Simulation summary

* (100)-oriented ZrTiAs2Te2 surface in Imm2, 7.2 Å thick: PBEsol density of electronic states g(E) within roughly 0.2 eV on either side of the Fermi level 0.493 states/eV per atom